Calculated properties

DFT (PBEsol) gives the (100) surface plane of tetragonal SrAgIn2Sn in I4mm, tetragonal (9.2 Å film) a nearest-neighbor distance averaged over all atoms of 2.907 Å, a slab thickness d between the centres of the outermost atoms of 7.298 Å and a shortest nearest-neighbor distance of 2.728 Å. r2SCAN meta-GGA predicts that a (0001) film of CaAu3Zn3 (about 10 Å thick (on the ordered crystal's own axes), with Ba for the outermost Ca) has a mean density of states in a window of roughly ±0.2 eV centred on E_F of 0.359 states/eV per atom. r2SCAN+D4 predicts that Au at the Cd position (site 2 of 2) in monoclinic Mg3Cd2HgS6 in Cm, monoclinic (1 in 6) (remark: doubtful: it includes the strain energy of another functional's geometry) has a substitution energy of 2.81 eV. DFT (PBEsol) gives the (11-20) surface plane of rhombohedral Ti2InS in R3m, rhombohedral (5.0 Å film) a mean density of states in a window of roughly ±0.2 eV centred on E_F of 0.626 states/eV per atom. r2SCAN+SOC predicts that As at the Sn position in trigonal Pd6Sn2P in P31m, trigonal (1 in 12) (remark: doubtful: it includes the strain energy of another functional's geometry) has a substitution energy of 0.74 eV. rMS-RPBEl predicts that Sb substituting for Ru in CsCl-type RuSi in Pm-3m (1 in 16) has a substitution energy of 6.65 eV. rVV10 gives a sheet of monoclinic MoReS3Te in Pm, monoclinic (3 layers) (remark: doubtful: the cells may differ in a second way, such as a distortion that only some of them made, so their differences needn't come from the stated change) a mean density of states in a window of roughly ±0.2 eV centred on E_F of 0.629 states/eV per atom. BEEF-vdW gives the (010) surface plane of monoclinic ordered CdS0.75Se0.25 in C2/m, monoclinic (9.6 Å film) (remark: doubtful: it includes the strain energy of another functional's geometry) a surface energy of 0.63 J/m². r2SCAN meta-GGA predicts that Pb at the As position (site 2 of 3) in orthorhombic La2VRh3As4 in C222, orthorhombic (1 in 12) has a lattice constant a of 6.173 Å, a unit-cell parameter b of 6.185 Å, a cell parameter along the c axis of 10.11 Å, a ⟨d_NN⟩ (dopant site, 4-fold coordination) of 2.644 Å and a relative change in volume per atom of 1.820 %. r2SCAN meta-GGA gives Ti at the Zr position (site 3 of 3) in tetragonal Zr5Ru in P4/mmm, tetragonal (1 in 20) a lattice constant a of 3.256 Å, a cell parameter along the c axis of 11.89 Å, a ⟨d_NN⟩ (dopant site, 12-fold coordination) of 3.159 Å and a relative change in volume per atom of -1.066 %. r2SCAN+SOC gives the (11-20) surface plane of trigonal BaSr2Ca4 in P3m1, trigonal (10.0 Å film) a mean density of states in a window of roughly ±0.2 eV centred on E_F of 1.350 states/eV per atom. r2SCAN+D3(BJ) predicts that triclinic CdSn5O6 in P1, triclinic has a lattice constant a of 5.384 Å, a unit-cell parameter b of 5.819 Å and a cell parameter along the c axis of 7.631 Å.